HfCl$_{4}$ on clean C54-TiSi$_{2}$(001), 0.64 intact molecules per nm² by optB88-vdW (remark: not checked against measurements; partly dissociated, with a bond stretched by over 18%; the thin slab distorts; the surface is metastable, as it has a lower form) → adsorption energy (negative if bound) -3.37 eV
a free-standing (111) film of 3 cation layers cut from non-polar orthorhombic (Pbcn) HfO2, indexed on a 4.9 × 5.7 × 5.2 Å cell, bare by r2SCAN+rVV10 (remark: not checked against measurements; it may have no barrier to the lower form; only metastable) → surface stress along the cell's 7.15 Å edge (positive if tensile) 1.64 N/m, surface stress perpendicular to the cell's 7.15 Å edge (positive if tensile) 1.53 N/m, magnitude of the shear surface stress along the cell's 7.15 Å edge 0.60 N/m
an SnS-type monolayer of SnSe, at -2% biaxial strain, in a form with no polar shift, on the polar form's lattice by HSE06 on r2SCAN+rVV10 geometries (remark: not checked against measurements) → energy relative to the polar form 33.34 meV per 4-atom cell
SiF4 adsorbed on Ni-terminated δ-Ni2Si(100) (axes b < a < c) by rev-vdW-DF2 → longest F-Si bond length within the adsorbate 1.58 Å
aqueous oxidation of the Si-As bond of Si(OH)3-AsH2 (a cluster model of arsenic-doped silicon) by peracetic acid, stepwise oxidation mechanism, 3 additional explicit waters, etchant concentration 1 mol/L by ωB97M-V/SMD//B3LYP-D4 (remark: this method missed its lab check; B3LYP-D4 and ωB97M-V disagree, so the saddle may be misplaced) → Gibbs energy barrier at 25 °C (largest rise from the reactants or any minimum reached first) 88.1 kJ/mol, log10 of the Eyring rate per bond in s⁻¹ (25 °C, 1 mol/L of etchant) -2.6, log10 of the second-order Eyring rate constant per bond in L mol⁻¹ s⁻¹ (25 °C, dilute limit) -2.6
gas-phase Nb(O)H fragmenting into NbH and atomic oxygen by PBE0-D3(BJ)//ωB97X-D3(BJ) (remark: not checked against measurements) → bond dissociation energy at 0 K 7.36 eV
rhombohedral YOF in R-3m, Si on O's site, in the growth that favours it most, with chemical potentials relative to the elements of -0.2 eV for Si and -5.53 eV for O by r2SCAN with HSE06 band edges (remark: not checked against measurements) → formation energy with Fermi level at valence band top (charge +2) -1.97 eV, formation energy with Fermi level at valence band top (charge +1) 2.28 eV, formation energy with Fermi level at valence band top (charge -1) 10.81 eV, formation energy with Fermi level at valence band top (charge -2) 15.71 eV, formation energy with Fermi level at valence band top (charge -3) 22.14 eV
solid Fe(thd)3, disordered molecular solid treated as ordered, C2/c symmetry, primitive cell of 4 formula units, packing assumed from the corresponding scandium compound by r2SCAN-D4//rev-vdW-DF2 (remark: the same calculation in rev-vdW-DF2 missed its lab check on differences between like compounds) → static sublimation energy (no vibrations) 136.3 kJ/mol, sublimation enthalpy at 298 K (estimated as the static energy minus 2RT) 131.4 kJ/mol, D4 dispersion part of the static sublimation energy 100.9 kJ/mol
α-alumina in R$\bar{3}$c, No. 167, vacancy-F pair ($\mathrm{V_{Al}}$–$\mathrm{F_{O}}$), charge -2, atom: O with 3 Al at 1.76 to 1.84 Å, 2.1 Å from the defect by HSE06 ΔSCF on r2SCAN geometries (remark: such values missed their lab check) → core-level O 1s binding-energy shift (relative to the perfect crystal) -1.69 eV
cubic ruthenium aluminide in Pm$\bar{3}$m, No. 221, S at a vacancy trap on the Ru sublattice, S coordinated by 7 Ru and 4 Al, one Al displaced from its site onto the Ru sublattice, vacancy formation energy included, S referenced to S$_{2}$ gas and removed Ru to elemental Ru by PBEsol on rescaled r2SCAN geometries (remark: not checked against measurements) → solution energy (without zero-point energy) 0.24 eV, solution energy (with zero-point energy from r2SCAN) 0.26 eV
OH-terminated amorphous SiO$_{2}$ (4.1 OH nm⁻²), Si atom (in C3H7Cl2Si; bonded to C and 2 Cl, and to O of the surface) of the adsorbed product of the step O-H* + Si(nPr)Cl3 → O-Si(nPr)Cl2* + HCl, θ = 0.69 nm⁻² by r2SCAN+rVV10 (remark: one small patch, and a learned potential made the glass; the surface is metastable, as it has a lower form; the product may have lower forms) → bond length Si-C 1.84 Å, shortest bond length Si-Cl 2.04 Å, longest bond length Si-Cl 2.07 Å, bond length Si-O (to the surface) 1.61 Å, height above the adsorbate-free surface's top heavy atom 0.5 Å
a-InGaZnO (In:Ga:Zn = 1:1:4), O atom (bonded to 3 Zn; 3.36 Å from the defect) at an O vacancy (charge 0; the missing O was bonded to 1 In and 3 Zn; nearest metals Zn at 1.5 Å, Zn at 1.7 Å, In at 1.9 Å, Zn at 2.5 Å and Zn at 3.6 Å) by LAK on r2SCAN geometries (remark: such values missed their lab check; a learned potential made the glass) → quadrupole coupling C_Q of ¹⁷O 3.61 MHz
[Cr(C$_{2}$H$_{6}$O$_{7}$P$_{2}$)(H$_{2}$O)$_{4}$]+ (solvent: water), octahedral, quartet, ligand bound by 2 phosphoryl O, protonated at alcohol O and phosphoryl O ×2; ligand, in any protonation state: 1-hydroxyethane-1,1-diphosphonate by ωB97M-V/SMD//B3LYP-D4 with no outer waters → lowest Wiberg bond order from Cr to the ligand's phosphoryl O 0.48, highest Wiberg bond order from Cr to the ligand's phosphoryl O 0.49, lowest Wiberg bond order from Cr to water 0.30, highest Wiberg bond order from Cr to water 0.35
cubic silicon in Fd$\bar{3}$m, No. 227, uniaxial tension along [100] superimposed on a constant hydrostatic pressure of 4 GPa, other stress components relaxed, stress and strain relative to the hydrostatic state by r2SCAN meta-GGA → volume change (at 15% tensile strain) 7.5 %, volume change (at 17.5% tensile strain) 8.9 %, volume change (at 20% tensile strain) 10.4 %, volume change (at 22.5% tensile strain) 11.8 %, volume change (at 25% tensile strain) 12.0 %, volume change (at 27.5% tensile strain) 11.1 %
methylated silica glass (SiCOH) with three Si atoms per methyl group (simulation cell Si$_{30}$C$_{10}$O$_{55}$H$_{30}$), reaction Si-CH3 + HF → Si-F + CH4 of one molecule with one Si-CH3 bond, one bond chosen for a low TS, 1.83 Å long, coordination 3 O + 1 C at the attacked Si and 3 H + 1 Si at the leaving C, angles to the bond at that C 109°, 111°, 113° by r2SCAN+rVV10 (remark: barely checked against measurements; the glass is a bond-switching model; probably about 0.2 eV too low, to judge by coupled cluster on molecules) → transition-state energy (relative to the free gas and the empty glass) 1.27 eV, activation barrier (from the molecule's lowest state beside the bond) 1.59 eV
the reaction Rh(cyclo[C(CHCH3)CHCHCHCH])(cod)* → Rh(cod)* + cyclo[C(CHCH3)CHCHCHCH]* on Rh(111), cod: 1,5-cyclooctadiene by optB88-vdW//rev-vdW-DF2 (remark: this method puts whole depositions too far uphill) → reaction energy (each species adsorbed separately) -0.70 eV